Computed values

According to RPBE + transition-state theory with r2SCAN vibrations, the Cu vacancy on Al-terminated C2/m CuAl(11-1) (lowest-energy p(1×1) displacement pattern found for the top atoms, Miller indices for β = 125°) (remark: the same calculation in r2SCAN missed its lab check on pure metals' adatoms; a lower path may exist; another, rearranged cut of this plane is lower; this form of the face wouldn't be stable in equilibrium) has a lg D_defect (D in cm²/s, 300 °C, ⊥ [1-10]) of -13.4.

According to r2SCAN + transition-state theory with r2SCAN vibrations, the Ti self-interstitial (Ti_{i}) in TiSi2 (titanium disilicide) (Cmcm) (remark: this method missed its lab check on diffusion in compounds; its lowest form is Ti on Si's site plus Si interstitial; a lower path may exist; uses lower magnetic states in which it wasn't relaxed) has a log10(D_defect,c / cm² s⁻¹) at 300 °C of -13.0.

At the PBEsol + transition-state theory with r2SCAN vibrations level, an Al monovacancy (V_{Al}) in HfAl (Cmcm) (remark: the same calculation in r2SCAN missed its lab check on diffusion in compounds) shows a log₁₀ of the defect's own diffusivity parallel to a (cm²/s, not multiplied by defect concentration) at 300 °C of -15.3.

At the PBEsol + transition-state theory with r2SCAN vibrations level, atomic Rh adsorbed on the Si-terminated (001) facet of RhSi (structure type MnP) (without reconstruction, thermodynamically most stable termination) (remark: the same calculation in r2SCAN missed its lab check on pure metals' adatoms; its lowest form is Si vacancy plus Si adatom plus Rh adatom; may depend on the cell's size; may not be converged with the cell's size; this ideal face wouldn't be stable in equilibrium) shows a log10 of the defect diffusion coefficient along [010] in cm²/s at 300 °C of -9.1, a lg(δD) for surface mass transport parallel to [010], δD in cm³/s, T = 100 °C, stoichiometric crystal of -25.7, a lg(δD) for surface mass transport parallel to [010], δD in cm³/s, T = 300 °C, stoichiometric crystal of -20.9 and a lg(δD) for surface mass transport parallel to [010], δD in cm³/s, T = 400 °C, stoichiometric crystal of -19.6.

At the RPBE + transition-state theory with r2SCAN vibrations level, the scandium vacancy on the Sc/Si-terminated (010) face of ScSi in the CrB structure (without reconstruction, thermodynamically most stable termination) (remark: the same calculation in r2SCAN missed its lab check on pure metals' adatoms) shows a lg D_defect (D in cm²/s, 300 °C, ⊥ [001]) of -27.6, a log10(δD_s / cm³ s⁻¹) at 100 °C across [001], stoichiometric crystal of -56.3, a log10(δD_s / cm³ s⁻¹) at 300 °C across [001], stoichiometric crystal of -39.8 and a log10(δD_s / cm³ s⁻¹) at 400 °C across [001], stoichiometric crystal of -35.2.

At the PBEsol + transition-state theory with r2SCAN vibrations level, the surface vacancy V_Al on Al/Au-terminated AuAl(10-1) (P21/m phase) (ideal surface cut, minimum-energy termination, setting with β = 92°) (remark: the same calculation in r2SCAN missed its lab check on pure metals' adatoms; a lower path may exist; a lower form of the defect may exist; may depend on the cell's size; this ideal face wouldn't be stable in equilibrium) shows a log10 of the defect diffusion coefficient along [010] in cm²/s at 300 °C of -5.4, a lg(δD) for surface mass transport parallel to [010], δD in cm³/s, T = 100 °C, stoichiometric crystal of -25.3, a lg(δD) for surface mass transport parallel to [010], δD in cm³/s, T = 300 °C, stoichiometric crystal of -19.9 and a lg(δD) for surface mass transport parallel to [010], δD in cm³/s, T = 400 °C, stoichiometric crystal of -18.4.

According to RPBE + transition-state theory with r2SCAN vibrations, a single zirconium atom adsorbed on the Si/Zr-terminated (111) face of ZrSi in the CrB structure (without reconstruction, thermodynamically most stable termination) (remark: the same calculation in r2SCAN missed its lab check on pure metals' adatoms; uses lower magnetic states in which it wasn't relaxed; the path runs obliquely to this direction) has a log10 of the defect diffusion coefficient along [1-10] in cm²/s at 300 °C of -9.8, a lg(δD) for surface mass transport parallel to [1-10], δD in cm³/s, T = 100 °C, stoichiometric crystal of -56.0, a lg(δD) for surface mass transport parallel to [1-10], δD in cm³/s, T = 300 °C, stoichiometric crystal of -39.9 and a lg(δD) for surface mass transport parallel to [1-10], δD in cm³/s, T = 400 °C, stoichiometric crystal of -35.4.

According to r2SCAN + transition-state theory with r2SCAN vibrations, Zr_Al–V_Al defect complex in ZrAl (Cmcm) (remark: this method missed its lab check on diffusion in compounds; uses lower magnetic states in which it wasn't relaxed) has a log10(D_defect,c / cm² s⁻¹) at 300 °C of -12.0.

According to PBEsol + transition-state theory with r2SCAN vibrations, the vacancy left by removing one Ca atom from the Ca-terminated (010) surface of CrB-type CaSi (without reconstruction, thermodynamically most stable termination) (remark: the same calculation in r2SCAN missed its lab check on pure metals' adatoms) has a lg D_defect (D in cm²/s, 300 °C, ⊥ [001]) of -16.5, a log10(δD_s / cm³ s⁻¹) at 100 °C across [001], stoichiometric crystal of -45.0, a log10(δD_s / cm³ s⁻¹) at 300 °C across [001], stoichiometric crystal of -32.5 and a log10(δD_s / cm³ s⁻¹) at 400 °C across [001], stoichiometric crystal of -29.1.

At the PBEsol + transition-state theory with r2SCAN vibrations level, the Al self-interstitial (Al_{i}) in Os2Al3 (I4/mmm) (remark: the same calculation in r2SCAN missed its lab check on diffusion in compounds; the barrier is too low for transition-state theory; uses lower magnetic states in which it wasn't relaxed) shows a log₁₀(D_d / cm² s⁻¹) of the defect itself at 300 °C, perpendicular to the c axis of -3.5.

At the r2SCAN + transition-state theory with r2SCAN vibrations level, the Mo self-interstitial (Mo_{i}) in Al5Mo (R-3c) (remark: this method missed its lab check on diffusion in compounds; its lowest form is Mo on Al's site plus Al interstitial; a lower path may exist) shows a log₁₀(D_d / cm² s⁻¹) of the defect itself at 300 °C, perpendicular to the c axis of -10.0.

At the r2SCAN + transition-state theory with r2SCAN vibrations level, Al_Y–V_Y defect complex in Al3Y (P63/mmc) (remark: this method missed its lab check on diffusion in compounds) shows a log₁₀(D_d / cm² s⁻¹) of the defect itself at 300 °C, perpendicular to the c axis of -28.8.

According to RPBE + transition-state theory with r2SCAN vibrations, a vacant Al site on the (111) surface of cubic L12 Al3Sc with mixed Al/Sc termination (ideal bulk termination) (remark: the same calculation in r2SCAN missed its lab check on pure metals' adatoms) has a log10 of the single-defect diffusivity in cm² s⁻¹ at 300 °C of -11.3, a decimal logarithm of the thickness-weighted surface mass diffusivity δD in cm³/s at 100 °C in the stoichiometric crystal of -37.3, a decimal logarithm of the thickness-weighted surface mass diffusivity δD in cm³/s at 300 °C in the stoichiometric crystal of -27.4 and a decimal logarithm of the thickness-weighted surface mass diffusivity δD in cm³/s at 400 °C in the stoichiometric crystal of -24.7.

According to RPBE + transition-state theory with r2SCAN vibrations, the silicon vacancy on the Si/Ti-terminated (001) face of TiSi in the FeB structure (without reconstruction, thermodynamically most stable termination) (remark: the same calculation in r2SCAN missed its lab check on pure metals' adatoms; uses lower magnetic states in which it wasn't relaxed; this ideal face wouldn't be stable in equilibrium) has a log10 of the defect diffusion coefficient along [010] in cm²/s at 300 °C of -19.0, a lg(δD) for surface mass transport parallel to [010], δD in cm³/s, T = 100 °C, stoichiometric crystal of -54.4, a lg(δD) for surface mass transport parallel to [010], δD in cm³/s, T = 300 °C, stoichiometric crystal of -38.3 and a lg(δD) for surface mass transport parallel to [010], δD in cm³/s, T = 400 °C, stoichiometric crystal of -33.9.

According to RPBE + transition-state theory with r2SCAN vibrations, the Si adatom on Ni-terminated δ-Ni2Si(100) (without reconstruction, thermodynamically most stable termination) (remark: the same calculation in r2SCAN missed its lab check on pure metals' adatoms) has a log10 of the defect diffusion coefficient along [010] in cm²/s at 300 °C of -9.6, a lg(δD) for surface mass transport parallel to [010], δD in cm³/s, T = 100 °C, stoichiometric crystal of -28.6, a lg(δD) for surface mass transport parallel to [010], δD in cm³/s, T = 300 °C, stoichiometric crystal of -22.3 and a lg(δD) for surface mass transport parallel to [010], δD in cm³/s, T = 400 °C, stoichiometric crystal of -20.5.

According to RPBE + transition-state theory with r2SCAN vibrations, the Al adatom on Al-terminated L12 Al3Lu(110) (ideal cut, lowest-energy termination) (remark: the same calculation in r2SCAN missed its lab check on pure metals' adatoms; this ideal face wouldn't be stable in equilibrium) has a lg D_defect (D in cm²/s, 300 °C, ⊥ [001]) of -7.4.

According to RPBE + transition-state theory with r2SCAN vibrations, a Si monovacancy (V_{Si}) in OsSi (osmium monosilicide) (Pm-3m) (remark: the same calculation in r2SCAN missed its lab check on diffusion in compounds) has a base-10 logarithm of the defect diffusivity in cm²/s at 300 °C of -18.0.

According to PBEsol + transition-state theory with r2SCAN vibrations, a Mo monovacancy (V_{Mo}) in Al8Mo3 (C2/m) (beta = 101°) (remark: the same calculation in r2SCAN missed its lab check on diffusion in compounds; a lower path may exist) has a log10(D_defect,c / cm² s⁻¹) at 300 °C of -35.7.

At the r2SCAN + transition-state theory with r2SCAN vibrations level, the Li adatom on Li-terminated L12 Al3Li(100) (top atoms shifted to the lowest form found in the cut's own cell) (remark: this method missed its lab check on pure metals' adatoms; this form of the face wouldn't be stable in equilibrium) shows a log10 of the single-defect diffusivity in cm² s⁻¹ at 300 °C of -3.6, a decimal logarithm of the thickness-weighted surface mass diffusivity δD in cm³/s at 100 °C in the stoichiometric crystal of -14.7, a decimal logarithm of the thickness-weighted surface mass diffusivity δD in cm³/s at 300 °C in the stoichiometric crystal of -13.1 and a decimal logarithm of the thickness-weighted surface mass diffusivity δD in cm³/s at 400 °C in the stoichiometric crystal of -12.6.

According to PBEsol + transition-state theory with r2SCAN vibrations, Al vacancy in Pt2Al3 (P-3m1) (remark: the same calculation in r2SCAN missed its lab check on diffusion in compounds) has a log10(D_defect,c / cm² s⁻¹) at 300 °C of -11.2.

At the RPBE + transition-state theory with r2SCAN vibrations level, the Mo vacancy on Mo/Si-terminated A15 Mo3Si(211) (ideal cut, lowest-energy termination) (remark: the same calculation in r2SCAN missed its lab check on pure metals' adatoms; a lower path may exist; this ideal face wouldn't be stable in equilibrium) shows a log10 of the defect diffusion coefficient along [01-1] in cm²/s at 300 °C of -24.3, a lg(δD) for surface mass transport parallel to [01-1], δD in cm³/s, T = 100 °C, stoichiometric crystal of -51.3, a lg(δD) for surface mass transport parallel to [01-1], δD in cm³/s, T = 300 °C, stoichiometric crystal of -36.6 and a lg(δD) for surface mass transport parallel to [01-1], δD in cm³/s, T = 400 °C, stoichiometric crystal of -32.5.

At the RPBE + transition-state theory with r2SCAN vibrations level, the La adatom on Si-terminated ThSi2-type LaSi2(101) (ideal cut) (remark: the same calculation in r2SCAN missed its lab check on pure metals' adatoms; its lowest form is Si vacancy plus Si adatom plus La adatom; a lower path may exist; a lower form of the defect may exist; another, rearranged cut of this plane is lower; this ideal face wouldn't be stable in equilibrium) shows a log10 of the defect diffusion coefficient along [010] in cm²/s at 300 °C of -17.8.

According to PBEsol + transition-state theory with r2SCAN vibrations, the Al atom adsorbed on the Al termination of CsCl-type RuAl(111) (without reconstruction, thermodynamically most stable termination) (remark: the same calculation in r2SCAN missed its lab check on pure metals' adatoms; this ideal face wouldn't be stable in equilibrium; uses lower magnetic states in which it wasn't relaxed) has a log10 of the single-defect diffusivity in cm² s⁻¹ at 300 °C of -10.3.

At the r2SCAN + transition-state theory with r2SCAN vibrations level, the Nb vacancy on Al/Nb-terminated D022 Al3Nb(112) (ideal cut) (remark: this method missed its lab check on pure metals' adatoms; a lower path may exist; uses lower magnetic states in which it wasn't relaxed; an unusually large prefactor, for which the harmonic approximation is untested) shows a log10 of the defect diffusion coefficient along [11-1] in cm²/s at 300 °C of -45.2, a lg(δD) for surface mass transport parallel to [11-1], δD in cm³/s, T = 100 °C, stoichiometric crystal of -83.0, a lg(δD) for surface mass transport parallel to [11-1], δD in cm³/s, T = 300 °C, stoichiometric crystal of -56.5 and a lg(δD) for surface mass transport parallel to [11-1], δD in cm³/s, T = 400 °C, stoichiometric crystal of -49.1.